CaMg$_3$Pt (space group P2$_1$/m) by r2SCAN -> interband ε2 (0.5 eV) 94, interband ε2 (0.75 eV) 70, interband ε2 (1 eV) 36, interband ε2 (1.25 eV) 24, interband ε2 (1.5 eV) 15, interband ε2 (2 eV) 9.3
La$_4$CoRu$_3$Si$_4$ (space group P$\bar{4}$m2) by r2SCAN -> interband ε2 (3 eV) 14, interband ε2 (5 eV) 8.8
HfRu$_2$IrB (space group P4/mmm) by r2SCAN -> interband ε2 (0.5 eV) 19, interband ε2 (0.75 eV) 18, interband ε2 (1 eV) 20, interband ε2 (1.25 eV) 13, interband ε2 (1.5 eV) 10, interband ε2 (2 eV) 14
Y2Ir3Si5 (space group Ibam) by r2SCAN -> interband ε2 (0.5 eV) 72, interband ε2 (0.75 eV) 38, interband ε2 (1 eV) 25, interband ε2 (1.25 eV) 18, interband ε2 (1.5 eV) 19, interband ε2 (2 eV) 12
HfZr$_4$N$_6$ (space group Cmcm) by r2SCAN -> interband ε2 (0.5 eV) 30, interband ε2 (0.75 eV) 18, interband ε2 (1 eV) 18, interband ε2 (1.25 eV) 11, interband ε2 (1.5 eV) 4.7, interband ε2 (2 eV) 2.9
CaPd$_6$Bi$_4$ (space group P$\bar{6}$m2) by r2SCAN -> interband ε2 (0.5 eV) 105, interband ε2 (0.75 eV) 58, interband ε2 (1 eV) 32, interband ε2 (1.25 eV) 28, interband ε2 (1.5 eV) 21, interband ε2 (2 eV) 12
BaSr$_2$LaPd (space group P4/mmm) by r2SCAN -> interband ε2 (0.5 eV) 49, interband ε2 (0.75 eV) 30, interband ε2 (1 eV) 24, interband ε2 (1.25 eV) 19, interband ε2 (1.5 eV) 15, interband ε2 (2 eV) 11
La$_3$Pt$_8$Ga (space group R3m) by r2SCAN -> interband ε2 (0.5 eV) 70, interband ε2 (0.75 eV) 38, interband ε2 (1 eV) 25, interband ε2 (1.25 eV) 22, interband ε2 (1.5 eV) 22, interband ε2 (2 eV) 23
ThRuHg (space group Cmcm) by r2SCAN -> interband ε2 (3 eV) 18, interband ε2 (5 eV) 10
PdAu2 (space group C2/m) by r2SCAN -> interband ε2 (0.5 eV) 25, interband ε2 (0.75 eV) 15, interband ε2 (1 eV) 19, interband ε2 (1.25 eV) 22, interband ε2 (1.5 eV) 19, interband ε2 (2 eV) 15
U2ReSi3 (space group P63/mmc) by r2SCAN -> interband ε2 (3 eV) 18, interband ε2 (5 eV) 13
Ge (space group I4/mmm) by r2SCAN -> interband ε2 (3 eV) 20, interband ε2 (5 eV) 14
Sr3IrC4 (space group C2/m) by r2SCAN -> interband ε2 (0.5 eV) 8.6, interband ε2 (0.75 eV) 8.7, interband ε2 (1 eV) 2.0, interband ε2 (1.25 eV) 1.8, interband ε2 (1.5 eV) 3.1, interband ε2 (2 eV) 8.0
HfMo$_5$ (space group Cmmm) by r2SCAN -> interband ε2 (3 eV) 22, interband ε2 (5 eV) 16
Ti$_5$MoGa$_2$ (space group P$\bar{4}$m2) by r2SCAN -> interband ε2 (3 eV) 16, interband ε2 (5 eV) 8.8
Hf$_4$Al$_3$ (space group P6/mmm) by r2SCAN -> interband ε2 (0.5 eV) 34, interband ε2 (0.75 eV) 50, interband ε2 (1 eV) 51, interband ε2 (1.25 eV) 39, interband ε2 (1.5 eV) 33, interband ε2 (2 eV) 29
Ba2AgAl4Si3 (space group P-4m2) by r2SCAN -> interband ε2 (3 eV) 17, interband ε2 (5 eV) 6.3
V$_5$GaC$_2$ (space group Immm) by r2SCAN -> interband ε2 (0.5 eV) 75, interband ε2 (0.75 eV) 58, interband ε2 (1 eV) 40, interband ε2 (1.25 eV) 33, interband ε2 (1.5 eV) 27, interband ε2 (2 eV) 23
PtCu$_4$Zn$_3$ (space group Pmma) by r2SCAN -> interband ε2 (0.5 eV) 119, interband ε2 (0.75 eV) 73, interband ε2 (1 eV) 36, interband ε2 (1.25 eV) 24, interband ε2 (1.5 eV) 18, interband ε2 (2 eV) 9.2
CaRhIn$_4$ (space group Pmma) by r2SCAN -> interband ε2 (3 eV) 13, interband ε2 (5 eV) 6.4
ScPd$_4$Sn (space group C2/m) by r2SCAN -> interband ε2 (3 eV) 15, interband ε2 (5 eV) 7.0
CaVMnP$_2$ (space group I$\bar{4}$m2) by r2SCAN -> interband ε2 (0.5 eV) 12, interband ε2 (0.75 eV) 18, interband ε2 (1 eV) 18, interband ε2 (1.25 eV) 13, interband ε2 (1.5 eV) 14, interband ε2 (2 eV) 12
BaBiSb (space group P2$_1$/m) by r2SCAN+rVV10 -> interband ε2 (0.5 eV) 13, interband ε2 (0.75 eV) 13, interband ε2 (1 eV) 16, interband ε2 (1.25 eV) 21, interband ε2 (1.5 eV) 18, interband ε2 (2 eV) 18
rhombohedral arsenic by r2SCAN+rVV10 -> interband ε2 (0.5 eV) 34, interband ε2 (0.75 eV) 32, interband ε2 (1 eV) 28, interband ε2 (1.25 eV) 25, interband ε2 (1.5 eV) 25, interband ε2 (2 eV) 23
YFeGe (space group I4/mmm) by r2SCAN -> interband ε2 (0.5 eV) 32, interband ε2 (0.75 eV) 33, interband ε2 (1 eV) 29, interband ε2 (1.25 eV) 23, interband ε2 (1.5 eV) 19, interband ε2 (2 eV) 13
CaY$_3$Mg$_8$ (space group P3m1) by r2SCAN -> interband ε2 (0.5 eV) 118, interband ε2 (0.75 eV) 63, interband ε2 (1 eV) 38, interband ε2 (1.25 eV) 21, interband ε2 (1.5 eV) 11, interband ε2 (2 eV) 7.3
CoSeI (space group Pmmn) by r2SCAN+rVV10 -> interband ε2 (0.5 eV) 12, interband ε2 (0.75 eV) 8.0, interband ε2 (1 eV) 10, interband ε2 (1.25 eV) 8.2, interband ε2 (1.5 eV) 8.8, interband ε2 (2 eV) 12
ZrPd$_6$Sb (space group P4/mmm) by r2SCAN -> interband ε2 (0.5 eV) 25, interband ε2 (0.75 eV) 27, interband ε2 (1 eV) 30, interband ε2 (1.25 eV) 34, interband ε2 (1.5 eV) 32, interband ε2 (2 eV) 27
TaNi$_4$Ir (space group F$\bar{4}$3m) by r2SCAN -> interband ε2 (3 eV) 22, interband ε2 (5 eV) 11
Mg$_3$AuZn (space group Imma) by r2SCAN -> interband ε2 (0.5 eV) 110, interband ε2 (0.75 eV) 59, interband ε2 (1 eV) 45, interband ε2 (1.25 eV) 34, interband ε2 (1.5 eV) 26, interband ε2 (2 eV) 20
Pd$_9$Zn$_2$Sb (space group P4/mmm) by r2SCAN -> interband ε2 (3 eV) 12, interband ε2 (5 eV) 5.7
Y2ScRu2 (space group Immm) by r2SCAN -> interband ε2 (0.5 eV) 53, interband ε2 (0.75 eV) 43, interband ε2 (1 eV) 37, interband ε2 (1.25 eV) 26, interband ε2 (1.5 eV) 25, interband ε2 (2 eV) 21